Simulation summary

Calculations on a (010) surface slab of Ti₄In (film thickness ca. 8 Å, Miller indices {001} in the underlying tetragonal lattice, Al substitution at the outermost In positions) with r²SCAN yield a total magnetic moment per atom of 0.56 μB per atom.

With r2SCAN+SOC, we obtain for the V₄Mo₃ (0001) surface [R3̄m, #166] (t_film = 18.6 Å) a workfunction of 3.87 eV.